Simulation summary

PbF2 (Fm-3m); r²SCAN; net moment 0.00 μB per atom
Cu1 Fe1 La2 O6 (P2_1/c); r²SCAN; largest atomic moment 3.49 μB; magnetisation 0.30 T; lead of parallel spins over the best other order 116 meV per magnetic atom
In2 Pd1 (Fm-3m), (110) facet; r²SCAN; surface energy 0.90 J/m²
B2 Ca1 Mg1 O5 (P2_1/c); diffusion Monte Carlo on cohesion (with LDA's fixed nodes, against r2SCAN); correction by diffusion Monte Carlo to the cohesive energy -0.06 eV per atom
Cu1 K2 P1 (Cmcm), (110) facet; r2SCAN+rVV10; surface energy 0.50 J/m²
Ba1 Na2 O7 Ta2 (I4/mmm); r²SCAN; volume 13.6 Å³ per atom
FeGa6Ge2 (P-62m); r²SCAN; energy of formation 0.14 eV per atom
Cu1 K1 Se3 Zr1 (Cmcm); derived from DFT (r2SCAN); band gap of the r2SCAN run from which G0W0 starts 0.53 eV
B2 Ru1 V2 (Cmmm); r²SCAN; net moment 0.00 μB per atom
N3 O1 Ti3 (Cmcm); r²SCAN; volume 9.7 Å³ per atom
MgNiGe2O6 (C2/c); r2SCAN+U; largest atomic moment 1.71 μB; magnetisation 0.00 T; lead of parallel spins over the best other order -2 meV per magnetic atom
Mn3 Si1 W2 (P6_3/mmc), (11-22) facet; r²SCAN; surface energy 2.59 J/m²